Simulation summary

We ran r2SCAN on monoclinic Ni15 O14 (space group No. 12) and found that its mean atomic volume is 9 Å³ per atom. When monoclinic N2 O2 Re1 Si1 Zn1 (space group No. 8) is calculated with PBEsol, the mean atomic volume is 10 Å³ per atom.